Computed values

We ran r2SCAN on HSE06 geometries on the Vac(As)–H(i) pair in GaAs (charge +1, spin 1/2, about Cs symmetry, nucleus: Ga with 4 As at 2.45 to 2.46 Å, 4.08 Å from the atom with the most spin) (remark: this charge is never the stable one; the isotropic part lacks core polarization; in a test radical the isotropic part was over 25% off the all-electron value) and found that its ⁶⁹Ga isotropic hyperfine coupling is 105 MHz and its b(⁶⁹Ga) (axial hf term, A∥ = a + 2b) is 6.95 MHz.

When the Vac(N) defect in GaN (charge 0, spin 1/2, about Cs symmetry, nucleus: Ga with 4 N at 1.94 to 1.95 Å, 3.2 Å from the atom with the most spin) is calculated with DD-PBE0 on HSE06 geometries (remark: the isotropic part lacks core polarization), the ⁶⁹Ga isotropic hyperfine coupling is 69.1 MHz and the b(⁶⁹Ga) (axial hf term, A∥ = a + 2b) is 4.34 MHz.

When Ga on Zn's site next to a vacancy of In in InGaZnO4 in P2/m (Ga and Zn ordered in rows, charge -1, spin 1/2, on the In site with 6 O at a mean 2.19 Å, about Cs symmetry, nucleus: Ga with 5 O at 1.85 to 2.17 Å, 4.63 Å from the atom with the most spin, mean of 2 alike) is calculated with r2SCAN on HSE06 geometries (remark: the isotropic part lacks core polarization; in a test radical the isotropic part was over 25% off the all-electron value), the ⁶⁹Ga isotropic hyperfine coupling is -7.43 MHz and the b(⁶⁹Ga) (axial hf term, A∥ = a + 2b) is 0.37 MHz.

When the Co(Ga) defect in beta-Ga2O3 (charge +1, spin 1/2, on the Ga site with 6 O at a mean 2.00 Å, about Cs symmetry, nucleus: Ga with 4 O at 1.83 to 1.91 Å, 3.4 Å from the atom with the most spin, mean of 2 alike) is calculated with PBEsol on HSE06 geometries (remark: the isotropic part lacks core polarization), the ⁶⁹Ga isotropic hyperfine coupling is -0.48 MHz and the b(⁶⁹Ga) (axial hf term, A∥ = a + 2b) is 0.50 MHz.

When the Ga(Si)–P(Si) pair in α-quartz SiO2 (charge -1, spin 1/2, about C1 symmetry, nucleus: Ga with 4 O at 1.79 to 1.83 Å, part of the defect, 3.14 Å from the atom with the most spin) is calculated with DD-PBE0 on HSE06 geometries (remark: this charge is never the stable one; the isotropic part lacks core polarization), the ⁶⁹Ga isotropic hyperfine coupling is -4.99 MHz and the b(⁶⁹Ga) (axial hf term, A∥ = a + 2b) is 0.27 MHz.

When the Vac(P) defect in GaP (charge -2, spin 1/2, about C2 symmetry, nucleus: Ga with 3 P at 2.41 to 2.57 Å and 1 Ga at 2.84 Å, with the most spin, mean of 2 alike) is calculated with PBEsol on HSE06 geometries (remark: this charge is never the stable one; the isotropic part lacks core polarization), the ⁶⁹Ga isotropic hyperfine coupling is 1262 MHz and the b(⁶⁹Ga) (axial hf term, A∥ = a + 2b) is 16.5 MHz.

We ran DD-PBE0 on HSE06 geometries on the Ga(Sn) defect in rutile SnO2 (charge +1, spin 1, about C2v symmetry, nucleus: Ga with 6 O at 1.90 to 2.21 Å, part of the defect, 2.21 Å from the atom with the most spin) (remark: the isotropic part lacks core polarization) and found that its ⁶⁹Ga isotropic hyperfine coupling is -27.0 MHz and its b(⁶⁹Ga) (axial hf term, A∥ = a + 2b) is 0.63 MHz.